Simulation summary

bare W(110) surface, reaction Hf(OiPr)4 → Hf(OiPr)3* + OiPr* (Hf(OiPr)4 = tetraisopropoxohafnium) at a full inhibitor layer of butanethiol (bound by BuSH → C4H9S* + ½ H2; 6.1 per nm²), less one molecule per cell,, 1.48 nm² periodic slab model; rev-vdW-DF2//r2SCAN+rVV10 (remark: not checked against measurements; from a constrained structure, not a true saddle; the reference layer relaxed to a lower form); ΔE_TS (vs. separated reactants) 5.44 eV; surface reaction barrier starting from the adsorbed state 6.09 eV; shift of the transition-state energy by the inhibitor, inhibited less uninhibited surface, each at its best site 8.34 eV
bare TiN(100) surface, reaction [C3H7O]* + MoO2Cl2 → Cl* + [C3H7O]MoO2Cl at a full inhibitor layer of isopropanol (bound by iPrOH → C3H7O* + ½ H2; 5.0 per nm²), 1.78 nm² periodic slab model; r2SCAN+rVV10 (remark: not checked against measurements; from a constrained structure, not a true saddle; the products lie above the transition state; the top may be a constrained point on the way into the layer); ΔE_TS (vs. separated reactants) -0.07 eV
hydroxylated wurtzite ZnO(0001) (5.6 bridging OH/nm²), reaction [C4H9S]* + MoO2Cl2 → Cl* + [C4H9S]MoO2Cl at a full inhibitor layer of butanethiol (bound by BuSH + OH* → C4H9S* + H2O; 5.5 per nm²), less one molecule per cell,, 1.44 nm² periodic slab model; HSE06-D3(BJ)//r2SCAN+rVV10 (remark: not checked against measurements; from a constrained structure, not a true saddle; the polar slab has an unscreened field; the top may be a constrained point on the way into the layer); ΔE_TS (vs. separated reactants) 0.19 eV
bare Ru(0001) surface, reaction Ru(tmm)(CO)3 → C7H5O3Ru* + H* (by C-H scission; Ru(tmm)(CO)3 = tricarbonyl(trimethylenemethane)ruthenium) at a full inhibitor layer of 1-octanethiol (bound by OctSH → C8H17S* + ½ H2; 5.7 per nm²), 1.57 nm² periodic slab model; rev-vdW-DF2//r2SCAN+rVV10 (remark: not checked against measurements; from a constrained structure, not a true saddle; the inhibitors move aside, over an unknown barrier); ΔE_TS (vs. separated reactants) 5.35 eV; surface reaction barrier starting from the adsorbed state 5.61 eV; shift of the transition-state energy by the inhibitor, inhibited less uninhibited surface, each at its best site 8.39 eV
a-Al₂O₃ with a surface OH coverage of 7.2 per nm², reaction O-H* + MoCl5 → O-MoCl4* + HCl at a full inhibitor layer of trimethoxy(phenyl)silane (bound by SiPh(OMe)3 + H* → SiC8H11O2* + CH4O; 1.8 per nm²), 1.11 nm² periodic slab model; r2SCAN+rVV10 (remark: not checked against measurements; one patch of a glass that a learned potential made; the slab has a lower form); ΔE_TS (vs. separated reactants) 0.22 eV; surface reaction barrier starting from the adsorbed state 1.24 eV; shift of the transition-state energy by the inhibitor, inhibited less uninhibited surface, each at its best site 1.54 eV; energy of the adsorbed products relative to the separated reactants -0.26 eV; reaction energy from the separated reactants to the separated products -0.26 eV
a-SiO₂ with a surface OH coverage of 4.1 per nm², reaction O-[C10H23Si]* + MoO2Cl2 → O-MoOCl2(O[C10H23Si])* at a full inhibitor layer of (dimethylamino)dimethyl(octyl)silane (bound by SiMe2(nOct)(NMe2) + H* → SiC10H23* + C2H7N; 2.8 per nm²), less one molecule per cell,, 1.45 nm² periodic slab model; r2SCAN+rVV10 (remark: not checked against measurements; one patch of a glass that a learned potential made; the reference layer relaxed to a lower form; the slab has a lower form); ΔE_TS (vs. separated reactants) 1.09 eV; surface reaction barrier starting from the adsorbed state 1.71 eV; energy of the adsorbed products relative to the separated reactants -0.37 eV
a-HfO₂ with a surface OH coverage of 6.7 per nm², reaction O-H* + Hf(NMe2)4 → O-Hf(NMe2)3* + HNMe2 (Hf(NMe2)4 = tetrakis(dimethylamido)hafnium) at a full inhibitor layer of imidazole (bound by imidazole + OH* → C3H3N2* + H2O; 3.3 per nm²), 1.19 nm² periodic slab model; ωB97M-V//r2SCAN+rVV10 (remark: not checked against measurements; one patch of a glass that a learned potential made); ΔE_TS (vs. separated reactants) -1.34 eV; shift of the transition-state energy by the inhibitor, inhibited less uninhibited surface, each at its best site 0.79 eV; energy of the adsorbed products relative to the separated reactants -2.14 eV; reaction energy from the separated reactants to the separated products -2.48 eV
bare Cu(111), reaction C4H7O2* + H2O → nPrCOOH + OH* at a full inhibitor layer of butanoic acid (bound by nPrCOOH → C4H7O2* + ½ H2; 6.1 per nm²), 1.48 nm² cell; RPBE//r2SCAN+rVV10 (remark: r2SCAN+rVV10 missed its lab check on layers' densities and losses; a higher saddle may lie on the way; a lower path may exist); ΔE_TS (vs. separated reactants) 0.99 eV